Formula & System & Theory & Remark & Result \\
\hline
single-layer PtSe2 stacked on polar single-layer Al2Se3 with the α-In2Se3 structure & 1×1 on 1×1, polar layer lattice-matched by strain and polarized toward PtSe2, contact on its tetrahedral side & HSE06 on r²SCAN+rVV10 geometries & not checked against measurements & theoretical band gap E_g 0.94 eV \\
La-doped polar orthorhombic HfO2 (Pca2₁) with La on 12.5% of cation sites, compensating vacancies on 3.12% of O sites, and the dopants filling adjacent cation planes normal to b in turn & stress-free Hf28La4O62 supercell, uniform polarization switching with interchange of the polar and nonpolar layers & HSE06 on r²SCAN+rVV10 geometries & the band's highest image may be no saddle & theoretical band gap E_g (at the transition state) 4.89 eV \\
GaSe-type Ga2SeTe bilayer in AbbA CbbC stacking with the layers facing each other through their Se planes, each layer Se-Ga-Ga-Te from the interface outward & stacking listed bottom to top, anions in uppercase & optB86b-vdW & not checked against measurements & theoretical band gap E_g 0.93 eV \\
B/F co-substituted anatase TiO2 with 1 B on the Ti sublattice and 1 F on the O sublattice per 16 f.u. & stress-free P1 structure, lowest-energy arrangement identified & DD-PBE0 on r²SCAN+rVV10 geometries & not checked against measurements & theoretical band gap E_g 3.66 eV \\
cation–anion codoped Pca2₁ HfO2 (V on 12.5% of cation sites, N on 6.25% of anion sites) & 0 GPa, Hf28V4O60N4 quasirandom supercell, single configuration & HSE & not checked against measurements & theoretical band gap E_g (counting any defect levels) 3.87 eV \\
polar orthorhombic Hf0.5Zr0.5O2 (No. 29) with 3.12% of the anions replaced by N and 1.56% of the O sites vacant to balance charge & (111) film, -2% biaxial strain, Hf16Zr16O61N2 SQS cell, homogeneous polarization switching with polar and spacer layers interchanged & HSE06 on r²SCAN+rVV10 geometries & - & theoretical band gap E_g (at the transition state) 4.30 eV \\
a parallel bilayer of MoSi2N4 in AbBcBbA BcCaCcB stacking & under a vertical pressure of 2 GPa, sites lettered from the bottom, anions in capitals & rev-vdW-DF2 & not checked against measurements & theoretical band gap E_g 1.50 eV \\
polar o-HfO2 co-doped on the cation sublattice with Ba (6.25%) and Mo (6.25%) & zero stress, single Hf28Ba2Mo2O64 SQS, lowest-energy unconstrained switching path found, 32 f.u. reversed & HSE06 on r²SCAN+rVV10 geometries & the saddle is unconfirmed & theoretical band gap E_g (at the transition state) 3.22 eV \\
Ga-doped antipolar orthorhombic Pbca ZrO2 with 12.5% Ga on the cation sites and 3.12% charge-compensating O vacancies on the O sites & epitaxial constraint: polar phase (001), biaxial strain 0%, orientation of lowest energy for this phase, 1 SQS, Zr28Ga4O62 & HSE06 on r²SCAN+rVV10 geometries & not checked against measurements & theoretical band gap E_g (counting any defect levels) 5.26 eV \\
indium- and tungsten-doped TiO2 anatase (2 In and 1 W in place of titanium in 16 formula units) & stress-free C2 structure, lowest-energy arrangement identified & HSE06 on r²SCAN+rVV10 geometries & not checked against measurements & theoretical band gap E_g 3.66 eV \\
Sc-doped polar orthorhombic HfO2 (Pca2₁) with Sc on 12.5% of cation sites and charge-compensating vacancies on 3.12% of O sites & epitaxial constraint: polar phase (001), biaxial strain 0%, orientation of lowest energy for this phase, 1 SQS, Hf28Sc4O62 & DFT-LDA & not checked against measurements & theoretical band gap E_g (counting any defect levels) 3.82 eV \\
bilayer of GaSe-type GaInS2 (S-Ga-In-S from the bottom) on ZrS2 in AbC AbbA stacking & bottom-up stacking notation, uppercase anions, strained into a commensurate 1×1 cell & HSE06 on r²SCAN+rVV10 geometries & not checked against measurements & theoretical band gap E_g 1.54 eV \\